O-doped 4H-SiC (P6₃mc, 3.0×10²¹ cm⁻³, 6.25% of Si sites substituted) (periodic array of neutral dopants, site beside 4 C (quasi-cubic), at the undoped r2SCAN lattice, second-lowest competing form, moved to the site beside 4 C (hexagonal), site symmetry 3m) was studied in r2SCAN (remark: not checked against measurements), where its energy relative to the preferred form with site symmetry m equals 1.12 eV, its mean nearest-neighbour distance of oxygen equals 2.087 Å, its shortest bond length around O equals 1.445 Å, its longest O nearest-neighbor bond length equals 2.301 Å and its distance of O from the ideal lattice position equals 0.40 Å.